Simulation summary

| Crystal | Space group | Case | Theory | Remark | Result |
|---|---|---|---|---|---|
| β-Ga2O3 | C2/m | Li on Ga's site, on the Ga site with 4 O neighbours at a mean 1.84 Å, net spin 2 μB at charge 0 and 1 μB at charge -1 | DD-r²SCAN | the host also self-traps holes; such values missed their lab check | FWHM at 0 K of the luminescence from hole capture by a centre of charge -1 0.56 eV |
| gaseous Ir(CH3O)(chd) | - | chd: 1,3-cyclohexadiene | ωB97X-D3(BJ) | - | net dipole moment 1.86 D |
| amorphous InGaZnO₄ with a low mass density of 5.24 g cm⁻³ | - | O vacancy holding one H (charge 0; as H on metal; the missing O was bonded to 2 In and 2 Zn; nearest metals In at 1.8 Å, In at 2.2 Å, Zn at 2.3 Å, Zn at 2.5 Å and Ga at 4.0 Å) | LAK on r²SCAN geometries | not checked against measurements; a learned potential made the glass; this form is never the stable one in HSE06 | square root of the second central moment of the full EPR spectrum due to In, Ga and H hyperfine interactions 430.6 mT; rms width of the whole ESR spectrum from In, Ga and H hyperfine coupling with the dominant nucleus omitted 90.5 mT; spin participation ratio (as a fraction of a cell of about 170 atoms) 0.045 |
| O_i defect in amorphous Ga-Zn oxide, cation ratio Ga:Zn = 5:1 | - | at a site where it rests at charge 0 as a peroxide ion, with O bonded to Ga at 1.87 Å, and O bonded to Ga at 1.87 Å, Ga at 2.11 Å | DD-PBE0 | a learned potential made the glass; not checked against measurements, and a related check on crystals missed; a single hole may be bound too weakly; one site in one model; includes a lasting rearrangement of the glass | effective electron correlation energy (U) -0.82 eV |
| Nb adatom on NbSi₂(10-11) (C40 structure, Si-terminated) | - | unreconstructed | RPBE | the same calculation in r2SCAN missed its lab check on pure metals' adatoms; its lowest form is Nb on Si's site plus Si adatom; a lower path may exist; may depend on the cell's size; may not be converged with the cell's size; uses lower magnetic states in which it wasn't relaxed; another, rearranged cut of this plane is lower; this ideal face wouldn't be stable in equilibrium | diffusion barrier Em along [010] 1.57 eV; total activation energy of diffusion (E_form + E_mig) in the [010] direction, stoichiometric crystal at 300 °C 2.24 eV; migration energy in the [010] direction referenced to the lowest metastable state on the path 0.85 eV; E‡ for migration parallel to [010], relative to the unreconstructed defect configuration 1.06 eV; migration barrier perpendicular to [010] 2.05 eV; diffusion activation energy Q = E_f + Em across [010], stoichiometric crystal at 300 °C 2.73 eV |
| bare Mo(110) | - | reaction Mo(NtBu)2(NMe2)2 → Mo(NtBu)2(NMe2)* + NMe2* (Mo(NtBu)2(NMe2)2 = bis(tert-butylimido)bis(dimethylamido)molybdenum) at a full inhibitor layer of 3-hexyne (bound by hexyne → C6H9* + ½ H2; 3.3 per nm²), less one molecule per cell,, 1.54 nm² cell, gas at 10 Pa | transition-state theory on r²SCAN+rVV10 | not checked against measurements; a product has no bond to the surface, and might desorb; from a constrained structure, not a true saddle; with estimated vibrations | log₁₀ of the net reaction rate per surface site (s⁻¹) at 150 °C, side reactions ignored -27.4; log₁₀ of the net reaction rate per surface site (s⁻¹) at 250 °C, side reactions ignored -23.6; log₁₀ of the net reaction rate per surface site (s⁻¹) at 350 °C, side reactions ignored -20.9 |
| gaseous AlFBr2 | - | name: dibromofluoroaluminium | binary-encounter-Bethe (BEB) theory on Hartree-Fock orbitals with an ωB97M-V threshold | not checked against measurements | total electron-impact ionization cross section at 100 eV 10.1 Å²; total electron-impact ionization cross section at 200 eV 7.84 Å²; total electron-impact ionization cross section at 500 eV 4.54 Å²; total electron-impact ionization cross section at 1000 eV 2.74 Å² |
| GaAs (110) surface, otherwise clean | - | reaction PH2* → PH* + H* (decomposition of an adsorbed fragment; the group's H moves to a surface As atom that is three or more bonds from its site, and its P atom bonds to a surface Ga atom that is two bonds from its site) at two bonded surface atoms (Ga-PH2 and As-H), 1.35 nm² slab cell | ωB97M-V//r²SCAN+rVV10 | not checked against measurements | reaction energy (ΔE_rxn) 1.57 eV; reaction energy to the product, at the best site found 0.68 eV |
| bare W(100) | - | one impact of a neutral 25 eV He atom, incident along the normal, on a line that passes 0.35 Å from W 1.5 Å below the top and 1.87 Å from W 3.1 Å below the top, slab at 0 K, at the moment of the greatest force on the projectile | r²SCAN | not checked against measurements; one trajectory, not a mean | PE vs. resting slab + distant projectile 21.66 eV |
| amorphous In-Ga oxide (In:Ga = 1:1) | - | In atom (neighbours O at 2.12, 2.19, 2.20 and 2.33 Å; nearest metal Ga at 3.12 Å; 1.99 Å from the defect) with the most spin in its sphere at an O vacancy (charge +1; the missing O was bonded to 2 In and 1 Ga; nearest metals In at 2.0 Å, In at 3.0 Å, Ga at 3.1 Å, Ga at 3.2 Å and Ga at 3.3 Å) | LAK on r²SCAN geometries | a learned potential made the glass; this form is never the stable one in HSE06 | s-projected atomic spin population (PAW sphere) 0.242 electrons; p-orbital spin population in the atom's PAW sphere 0.097 electrons; net spin of d character in the atom's projector augmented-wave sphere -0.007 electrons |
| gallium zinc oxide (amorphous, 1 Ga per 2 Zn) | - | O atom (bonded to 4 Zn; 3.73 Å from the defect) at an O vacancy holding one H (charge -1; as H on metal; the missing O was bonded to 2 Ga and 1 Zn; nearest metals Zn at 1.6 Å, Ga at 1.8 Å, Zn at 3.0 Å, Ga at 3.2 Å and Zn at 3.3 Å) | LAK on r²SCAN geometries | such values missed their lab check; a learned potential made the glass; metals trap two of the electrons, and in HSE06 such forms are almost never as stable as charge +1 | ¹⁷O quadrupole coupling constant (C_Q) -1.71 MHz |
| amorphous phase of In-Ga-Zn-O with 3:1:1 cation stoichiometry | - | Zn atom (bonded to 4 O; 2.60 Å from the defect) at interstitial H (charge +1; as a hydroxyl; nearest metals In at 2.5 Å, Zn at 2.6 Å, In at 2.8 Å, In at 2.8 Å and Zn at 2.8 Å) | r²SCAN | such values missed their lab check; a learned potential made the glass; includes a lasting rearrangement of the glass | ⁶⁷Zn NMR quadrupolar coupling parameter C_Q 23.2 MHz; electric field gradient asymmetry parameter 0.57 |
| noncentrosymmetric orthorhombic Pca2₁ polymorph of Hf₀.₅Zr₀.₅O₂ | - | lattice-matched to the polar phase's (111) plane under +3% biaxial strain, own minimum-energy orientation, cation disorder from a single Hf₁₆Zr₁₆O₆₄ SQS | r²SCAN | not checked against measurements | min(apc, bpc, cpc) 5.117 Å; intermediate pseudocubic lattice constant 5.125 Å; max(apc, bpc, cpc) 5.343 Å |
| gaseous Sc(OMe)3 | - | name: trimethoxoscandium | PBE0-D3(BJ)//ωB97X-D3(BJ) | not checked against measurements | vertical IP 8.85 eV; AIE 8.73 eV; EA_ad 0.34 eV; anion vertical electron detachment energy (VEDE) 0.54 eV |
| gas-phase reaction Hf(N(CH3)2)3Cp + C6H5OH → Hf(OC6H5)(N(CH3)2)3 + CpH | - | second reactant: a molecular model of a phenolic hydroxyl; surface modeled: an oxidised carbon mask, or a resist | transition-state theory with Eckart tunneling on r²SCAN-D4//ωB97X-D3(BJ) | not checked against measurements | log10 of the high-pressure-limit rate constant (cm³ molecule⁻¹ s⁻¹) at 100 °C -20.4; log10 of the high-pressure-limit rate constant (cm³ molecule⁻¹ s⁻¹) at 200 °C -19.6; log10 of the high-pressure-limit rate constant (cm³ molecule⁻¹ s⁻¹) at 300 °C -19.0; log10 of the high-pressure-limit rate constant (cm³ molecule⁻¹ s⁻¹) at 400 °C -18.6 |
| 4H-SiC | P63mc | C on Si's site next to Si on C's site, 4H polytype, charge 0, Cs symmetry, local vibrational mode: the 2nd highest of 4, mostly of atoms other than the defect's C and Si, in a phonon gap | RPBE at r²SCAN's lattice | its lab check passed, but had no case like this | harmonic vibrational frequency 721 1/cm |
| tetragonal In (indium) | I4/mmm | body-centred tetragonal structure, in tension along [001], other stresses relaxed | r²SCAN | in r2SCAN the structure is unstable, or nearly so, even before it's strained | relative change in volume ΔV/V0 under 30% tensile strain 14.0 %; relative change in volume ΔV/V0 under 32.5% tensile strain 15.8 %; relative change in volume ΔV/V0 under 35% tensile strain 17.6 %; relative change in volume ΔV/V0 under 37.5% tensile strain 19.5 %; relative change in volume ΔV/V0 under 40% tensile strain 21.4 %; relative change in volume ΔV/V0 under 42.5% tensile strain 23.3 % |
| splitting of Ti(NH₂)I₂* into TiI₂* + NH₂* on the mixed nitrogen/titanium-terminated TiN(100) surface | - | - | rev-vdW-DF2 | this method puts whole depositions too far uphill | reaction energy with each species adsorbed separately 1.31 eV |
| pyrrole adsorbed on bare Co(0001) | - | molecularly adsorbed at 1.19 per nm² | r²SCAN+rVV10 | - | shortest bond from adsorbate C to surface Co 2.08 Å; shortest bond from adsorbate N to surface Co 2.02 Å; largest change in carbon-nitrogen bond length on adsorption 0.073 Å; largest change in C-C bond length on adsorption 0.060 Å; largest change in nitrogen-hydrogen bond length on adsorption 0.010 Å |
| stack of monoclinic ZrO2(010) between TiN(001) electrodes | - | interface (2) | HSE06 | one small model of the interface; this method failed its lab check on electron barriers | hole barrier Φh (EF to oxide VBM) 4.67 eV |
| fluorinated bixbyite In2O3(111), with 3.4 F per nm² | - | reaction In* + 3 F* + 2 HCl(g) → In vacancy + InFCl2(g) + 2 HF(g) at a top In atom (originally bonded to 3 O and 3 F), 1.78 nm² cell | r²SCAN+rVV10 | this method missed its lab check on which materials etch | net reaction energy per atom removed 5.39 eV |
| elementary step Al(CH₃)Br₂* + * → AlBr₂* + CH₃* on Al-terminated Al₃Ti(110) | - | - | rev-vdW-DF2 | this method missed its lab check | forward activation barrier from the adsorbed reactant 0.33 eV; apparent activation barrier, referenced to the gas-phase reactant -1.54 eV |
| V + Cs system (two neutral atoms in free space) | - | lowest state found, E(AB) − E(A) − E(B) | scalar-relativistic LDA | not checked against measurements | interatomic potential energy U(r) at r = 0.7 Å 638.1 eV; interatomic potential energy U(r) at r = 0.8 Å 401.0 eV; interatomic potential energy U(r) at r = 0.9 Å 262.3 eV; interatomic potential energy U(r) at r = 1 Å 172.3 eV; interatomic potential energy U(r) at r = 1.1 Å 112.5 eV; interatomic potential energy U(r) at r = 1.2 Å 75.32 eV |
| HfZrO4 | Pc | vacancy of O next to a vacancy of O, polar orthorhombic phase, Hf and Zr in alternate (001) planes, charge -2, on the O site with 2 Hf at 2.04 to 2.13 Å and 1 Zr at 2.17 Å and the O site with 2 Hf at 2.13 to 2.25 Å and 2 Zr at 2.13 to 2.26 Å | r²SCAN | such values missed their lab check | O 1s EB(defective) − EB(pristine) in the initial-state picture for an atom 3.3 Å from the defect centre -0.12 eV; O 1s EB(defective) − EB(pristine) in the initial-state picture for an atom 3.4 Å from the defect centre -0.16 eV; O 1s EB(defective) − EB(pristine) in the initial-state picture for an atom 3.6 Å from the defect centre -0.19 eV; O 1s EB(defective) − EB(pristine) in the initial-state picture for an atom 3.7 Å from the defect centre -0.09 eV; O 1s EB(defective) − EB(pristine) in the initial-state picture for an atom 4.7 Å from the defect centre -0.68 eV; O 1s EB(defective) − EB(pristine) in the initial-state picture for an atom 5.2 Å from the defect centre -0.62 eV |
| amorphous In-Ga oxide (In:Ga = 1:2) | - | O atom (bonded to 1 In and 2 Ga; 2.65 Å from the defect) at an O vacancy holding two H (charge 0; as two H on metals; the missing O was bonded to 1 In and 2 Ga; nearest metals Ga at 1.9 Å, In at 2.4 Å, In at 3.1 Å, Ga at 3.3 Å and Ga at 3.4 Å) | r²SCAN | not checked against measurements; a learned potential made the glass; includes a lasting rearrangement of the glass; with the core hole its sign may differ | O 1s binding energy shift in the initial-state approximation, relative to the O mean in the pristine film 0.06 eV; initial-state contribution to the O 1s binding energy shift, referenced to the same atom with no defect present -0.06 eV |
| HF₂⁻-induced rupture of the Si–Si bond in the model SiGe cluster SiH(GeH₃)₂-SiH₃ in water | - | 3 additional H2O treated explicitly, etchant at 1 mol dm⁻³, associative route as a second alternative to the lowest found | LC-ωPBE-D3(BJ)/SMD//B3LYP-D4 | this method missed its lab check | effective activation Gibbs energy at 25 °C (maximum rise above the lowest preceding minimum, reactants included) 138.2 kJ/mol |
| polar orthorhombic (Pca21) ZrO2 with Y on 6.25% of the cation sites and Nb on 6.25% of the cation sites | - | (001) film at +2% biaxial strain, one quasi-random Zr28Y2Nb2O64 cell, single domain, axis 1 the long one and 3 along the polarization as counted from fluorite | LDA | not checked against measurements | elastic modulus C11 292 GPa; elastic modulus C22 360 GPa; elastic modulus C33 329 GPa; elastic modulus C23 111 GPa; elastic modulus C13 89 GPa; elastic modulus C12 98 GPa |
| gaseous Se(SH) | - | name: (sulfanyl)selenium | ωB97M-V without VV10//ωB97X-D3(BJ) | not checked against measurements | average static electronic dipole polarizability 7.54 Å³ |
| nitrided GeO₂ film on the Ge(001) substrate | - | O atom (bonded to 2 Ge at 1.74 to 1.75 Å with an angle of 132°; 5.0 Å into the amorphous GeO2 from the interface) in a stack | HSE06 ΔSCF | atoms' shifts narrowly missed their lab check; one small model of the interface | O 1s binding energy shift relative to the average inside the amorphous GeO₂ 0.03 eV |
| gaseous HfCl3(SMe)⁻ | - | doublet, anion of: trichloro(methanethiolato)hafnium | ωB97X-D3(BJ) | - | Hf(center)–Cl(ligand) distance 2.421 Å; r(Hf-S) 2.436 Å; minimum bond angle θ(Cl–Hf–Cl) 98 degrees; largest chlorine–hafnium–chlorine bond angle 135 degrees; minimum bond angle θ(Cl–Hf–S) 99 degrees; largest chlorine–hafnium–sulfur bond angle 135 degrees |
| gas-phase reaction Zr(MeCp)2Me(OMe) → Zr(MeCp)2HMe + HCHO | - | - | transition-state theory on ωB97M(2)//PBE0-D3(BJ) | not checked against measurements; the saddle lies below the separated products | lg(k∞/s⁻¹) at T = 200 °C -13.4; lg(k∞/s⁻¹) at T = 300 °C -8.8; lg(k∞/s⁻¹) at T = 400 °C -5.7 |
| initially unpassivated, dimerized germanium (100) in the buckled p(2×2) structure, after adsorbing 4.7 fluorine atoms per nm² | - | reaction 1/2 F2(g) → F(surface), lateral cell area of 1.28 nm² | rev-vdW-DF2//r²SCAN+rVV10 | r2SCAN+rVV10 missed its lab check on metals | mean reaction energy between zero coverage and this coverage -3.48 eV; incremental reaction energy, averaged from 3.1 per nm² up to this coverage -3.42 eV |